{"compound": "amorphous In-Ga-Zn oxide (In:Ga:Zn = 10:1:1)", "system": "In atom (with a share of the trapped electrons; neighbours O at 2.12, 2.15 and 2.16 Å; nearest metal In at 2.87 Å; 1.53 Å from the defect) at an O vacancy (charge 0; the missing O was bonded to 3 In; nearest metals In at 1.5 Å, In at 1.9 Å, In at 2.6 Å, In at 3.0 Å and In at 3.5 Å)", "method": "r²SCAN", "remark": "such values missed their lab check, which had only other elements; a learned potential made the glass", "QCC C_Q for In-115 [MHz]": -213, "quadrupolar asymmetry": 0.33}
{"compound": "aluminum nitride (AlN)", "space_group": "No. 186", "system": "ordered substitutional alloy with B occupying 1/2 of the Al sites, wurtzite phase, neutral AlBN2 cell with P3m1 symmetry, B ordered in complete (0001) layers, under uniaxial tensile stress along [0001]", "method": "r²SCAN", "volume strain εV in tension at ε = 15% [%]": 11.7, "volume strain εV in tension at ε = 16.2% [%]": 12.8, "volume strain εV in tension at ε = 17.5% [%]": 14.0}
{"compound": "gas-phase reaction [ZnH(OMe)]2 → 2 ZnH(OMe)", "method": "r2SCAN-D4//PBE0-D3(BJ)", "remark": "not checked against measurements", "dissociation enthalpy at 298 K [kJ mol⁻¹]": 166.8}
{"compound": "HfZrO4", "space_group": "Pc", "system": "Al on Hf's site next to Al on Hf's site, polar orthorhombic phase, Hf and Zr in alternate (001) planes, charge -2, atom: O with 1 Al at 1.85 Å and 2 Zr at 2.01 to 2.15 Å, 1.9 Å from the defect", "method": "HSE06 ΔSCF on r2SCAN geometries", "remark": "such values missed their lab check", "O 1s XPS chemical shift vs. the equivalent site in the defect-free crystal [eV]": -1.19, "ΔEB(O 1s) relative to the perfect-crystal O site average [eV]": -0.94}
{"compound": "B3 aluminum arsenide", "system": "Cr substituting for Al", "method": "r²SCAN", "net atomic charge of Cr from Bader analysis, defect charge state +1 [e]": 1.05, "net atomic charge of Cr from Bader analysis, defect charge state 0 [e]": 1.04, "net atomic charge of Cr from Bader analysis, defect charge state -1 [e]": 0.94}
{"compound": "pristine Ru(0001)", "system": "reaction [C6H5N]H* + Hf(NMe2)4 → [C6H5N]Hf(NMe2)3* + HNMe2 (Hf(NMe2)4 = tetrakis(dimethylamido)hafnium) at a full inhibitor layer of aniline (bound by aniline → C6H6N* + ½ H2; 1.9 per nm²), supercell area 1.57 nm², p_gas = 10 Pa", "method": "transition-state theory on rev-vdW-DF2//r2SCAN+rVV10", "remark": "not checked against measurements; with estimated vibrations", "log10 of the net rate per site in s⁻¹ at 150 °C, ignoring competing reactions": -1.8, "log10 of the net rate per site in s⁻¹ at 250 °C, ignoring competing reactions": -2.8, "log10 of the net rate per site in s⁻¹ at 350 °C, ignoring competing reactions": -3.4}
{"compound": "amorphous oxide of In and Zn in the atomic ratio 1:2", "system": "O atom (bonded to 4 Zn; to 2 In and 3 Zn without the defect; 3.83 Å from the defect) at an O vacancy (charge 0; the missing O was bonded to 4 In; nearest metals In at 1.7 Å, In at 1.8 Å, In at 2.5 Å, Zn at 2.9 Å and In at 2.9 Å)", "method": "LAK on r2SCAN geometries", "remark": "such values missed their lab check; a learned potential made the glass; includes a lasting rearrangement of the glass", "electric quadrupole coupling constant C_Q of the O-17 nucleus [MHz]": 2.12}
{"compound": "copper (Cu)", "space_group": "No. 225", "system": "S interstitial, in equilibrium with S2 at 1 bar, compound phases excluded", "method": "r2SCAN+rVV10 on rescaled r2SCAN geometries", "remark": "not checked against measurements", "log10 of the equilibrium concentration of dissolved S in atoms per host atom at 100 °C": -33.5, "log10 of the equilibrium concentration of dissolved S in atoms per host atom at 400 °C": -20.7, "log10 of the equilibrium concentration of dissolved S in atoms per host atom at 800 °C": -14.7}